Computed values

Crystal	Space group	System	Functional	Remark	Result
monoclinic ZrO2	P21/c	Mo on Zr's site, charge 0, spin 1, about C1 symmetry, nucleus: Zr with 7 O at 2.05 to 2.28 Å, 3.43 Å from the atom with the most spin	DD-PBE0 on HSE06 geometries	not checked against measurements	quadrupole interaction constant eQV_zz/h for zirconium-91 -21.3 MHz
hydroxylated (0001) surface of α-Al2O3 at a bridging OH coverage of 15.3 nm⁻²	-	band of the O-H stretch of hydrogen-bonded OH bonded to two Al and Hf (one mode per cell) at the reacting site after the step O-H* + O-Hf(OH)3* → (O)2Hf(OH)2* + H2O (earlier: HfCl4 binds at O-H and loses Cl as HCl, then H2O replaces the grafted group's Cl with OH, releasing HCl (three times)), 1.4 nm² cell	rev-vdW-DF2	the product may have lower forms	average length of the bonds undergoing the stretching vibration 0.993 Å
wurtzite AlN	P63mc	Ta on Al's site, charge 0, spin 1, about C3v symmetry, nucleus: N with 3 Al at 1.86 to 1.89 Å and 1 Ta at 2.04 Å, 2.04 Å from the atom with the most spin, mean of 3 alike	HSE06	-	¹⁴N isotropic hyperfine coupling constant -1.35 MHz; ¹⁴N anisotropic hyperfine constant b (A∥ = a + 2b) 1.31 MHz; e²Qq/h (¹⁴N) 0.53 MHz; electric field gradient asymmetry parameter 0.71; Voronoi atomic spin population ρ 0.084 electrons; s contribution to the site's PAW-sphere spin magnetisation -0.001 electrons
baddeleyite-type HfO2	-	Al–In defect pair (Al_Hf–In_Hf), charge -2	r2SCAN	-	Bader charge of one O atom 3.0 Å from the defect center (lower value of the 2 types at that distance) -1.34 e; Bader charge on a single O atom at 3.0 Å from the defect centre, the higher of 2 distinct values there -1.28 e; Bader charge of one O atom 3.1 Å from the defect center (lower value of the 2 types at that distance) -1.42 e; Bader charge on a single O atom at 3.1 Å from the defect centre, the higher of 2 distinct values there -1.29 e; Bader charge of one O atom 3.3 Å from the defect center -1.30 e; Bader charge of one O atom 3.4 Å from the defect center -1.43 e
α-cristobalite SiO2(101) surface with 4.9 single silanol groups/nm²	-	reaction Zn-O-H* + SiH3(NiPr2) → Zn-O-SiH3* + HNiPr2 (next cycle's ligand exchange; following O-H* + ZnMe2 → O-ZnMe* + CH4 and then O-ZnMe* + H2O → O-Zn(OH)* + CH4; the grafted Zn is bonded to one O and one OH of the surface), 1.63 nm² cell	RPBE//r2SCAN+rVV10	not checked against measurements; the reference surface relaxed to a lower form	adsorption energy E_ads of the reactant (negative = exothermic) 0.12 eV; reaction energy after byproduct desorption, relative to the separated reactants -0.46 eV; ΔE (separated reactants → adsorbed products, before desorption) 0.10 eV; ΔE_des (gaseous product) -0.56 eV
periodic bulk crystal of CaF2	Fm-3m	etch reaction CaF2(s) + 2 HI(g) → CaI2(g) + 2 HF(g)	r2SCAN+rVV10	-	overall reaction energy per removed atom 4.02 eV
gas-phase protolysis RuCp2 + CH3C(O)OH → Ru(CH3C(O)O)Cp + CpH	-	-	ωB97X-D3(BJ)	-	internuclear separation of the reacting Ru–C bond in the first reactant 2.17 Å; Mayer's bond order for the reacting ruthenium-carbon bond in the first-listed reactant 2.44; Ru partial charge in the first reactant (Hirshfeld scheme) 0.30 e; R_H–O (reacting bond in reactant 2) 0.97 Å; H–O Mayer bond order in the second reactant (reacting bond) 0.95
a-In–Ga–Zn–O with cation ratio In:Ga:Zn = 2:1:2	-	Zn atom (bonded to 4 O and 1 H; to 4 O without the defect; 1.93 Å from the defect) at an O vacancy holding one H (charge -1; as H on metal; the missing O was bonded to 1 In, 1 Ga and 1 Zn; nearest metals Ga at 1.8 Å, Zn at 1.9 Å, Zn at 2.5 Å, In at 2.7 Å and Ga at 3.6 Å)	r2SCAN	not checked against measurements; a learned potential made the glass; it may ionize in a larger cell; metals trap two of the electrons, and in HSE06 such forms are almost never as stable as charge +1; without the cell's charged background, about 0.2 eV higher per unit of positive charge; with the core hole its sign may differ	Zn 1s BE shift (initial state only) vs. mean Zn BE of the defect-free film 0.39 eV; change in the atom's initial-state Zn 1s binding energy on introducing the defect -0.34 eV